First-principles data

With r2SCAN+rVV10, we obtain for Fr2LiAlAs2 (Ibam) a me* of 0.18 m₀. With HSE06, we obtain for LaCuZnP2 (P3m1) a calculated band gap Eg of 0.49 eV. Calculations on YAg(IO3)4 (Cc) with r2SCAN+rVV10 yield a 4d-projected electron count per Ag site in the occupied bands of 9.9, a normalized first moment of the occupied Ag 4d projected density of states about the VBM of -1.13 eV, a 4d-projected electron count per Y site in the occupied bands of 1.1, a normalized first moment of the occupied Y 4d projected density of states about the VBM of -4.41 eV, a 5p-projected electron count per I site in the occupied bands of 2.1 and a normalized first moment of the occupied I 5p projected density of states about the VBM of -6.11 eV. Calculations on NiFe2S4 (Fd-3m) with r²SCAN yield an electric field gradient Vzz at Ni of -0.36 ×10²¹ V/m², a Ni-site field-gradient asymmetry parameter of 0.00, a modulus of the nickel nuclear quadrupole coupling e²Qq/h of 1.41 MHz, a max. NQR freq. (Ni) of 0.704 MHz, an electric field gradient Vzz at Fe of -5.95 ×10²¹ V/m² and a Fe-site field-gradient asymmetry parameter of 0.26.